DFT-r2SCAN predicts that GaAlNP (R3m) (+0.5% biaxial strain in the (0001) plane) has a ΔE vs. the undeformed cell of 0.537 meV atom⁻¹ and a mean biaxial stress (tension positive) of 1.158 GPa. PET-OMat-S (machine-learned potential) predicts that TaPd2Ni (P4/mmm) (-2.4% biaxial strain in the (001) plane) has a ΔE vs. the undeformed cell of 12.47 meV atom⁻¹ and a mean biaxial stress (tension positive) of -5.901 GPa. DFT-PBEsol gives C (Fd-3m) (+2.4% uniaxial strain along [111], other dimensions held) a ΔE vs. the undeformed cell of 11.43 meV atom⁻¹ and a uniaxial tensile stress (negative in compression) of 26.99 GPa. SCAN+rVV10 predicts that AlBN2 (P-4m2) (-1.5% uniaxial strain along [100]) has a ΔE vs. the undeformed cell of 3.364 meV atom⁻¹ and a uniaxial tensile stress (negative in compression) of -8.755 GPa. optB88-vdW gives ordered PbSe0.5Te0.5 (#25) (+2.4% axial strain in the [010] direction) a ΔE vs. the undeformed cell of 6.001 meV atom⁻¹ and a uniaxial tensile stress (negative in compression) of 2.346 GPa. vdW-DF-cx predicts that WMoS4 (P-6m2) (+4.5% biaxial strain in the (0001) plane) has a ΔE vs. the undeformed cell of 58.68 meV atom⁻¹ and a mean biaxial stress (tension positive) of 11.20 GPa. DFT-PBEsol predicts that Cs4RbCuO2Te (#123) ([110], [001] shear strain component = +2.25%) has a ΔE vs. the undeformed cell of 0.274 meV atom⁻¹ and a τ of 0.111 GPa. HISS gives PbSn5Se6 (#12) ([001], [010] shear strain component = +2.4%) a ΔE vs. the undeformed cell of 1.614 meV atom⁻¹ and a τ of 0.808 GPa. PET-OMAD-S (machine-learned potential) predicts that L12 NbRu3 (-1% axial strain in the [001] direction) has a ΔE vs. the undeformed cell of 0.927 meV atom⁻¹ and a uniaxial tensile stress (negative in compression) of -2.089 GPa. SevenNet-l3i5 (machine-learned potential) gives Mn3FeNi2 (#123) ((110) in-plane biaxial strain of -1.5%) (remark: doubtful: it relaxed to a cell whose proportions differ from the given one's by over 8%) a ΔE vs. the undeformed cell of 7.094 meV atom⁻¹ and a mean biaxial stress (tension positive) of -6.657 GPa. DFT-r2SCAN predicts that BeMg3Te4 (#8) (-0.5% axial strain in the [010] direction) has a ΔE vs. the undeformed cell of 0.113 meV atom⁻¹ and a uniaxial tensile stress (negative in compression) of -0.237 GPa. DFT-PBEsol gives ordered ZnGa1.5Al0.5O4 (#166) (+3% biaxial strain parallel to (0001), zero out-of-plane strain) (remark: doubtful: two programs disagree under PBEsol) a ΔE vs. the undeformed cell of 24.56 meV atom⁻¹.